Calculated properties

compound & symmetry & system & method & remark & net spin magnetic moment per cell [Bohr magnetons] & maximum local spin moment [Bohr magnetons] \\
\hline
ordered In0.25Al0.75P0.5As0.5 & P3m1 & P-site Se (SeP) (next to 1 Al and 3 In), 1-in-18 replacement & PBEsol & doubtful & 0.372 & 0.006 \\
Ba2CuO7Si2 & P-421m & Si-site Sb (SbSi), 1-in-8 replacement & r2SCAN & - & 3 & 0.631 \\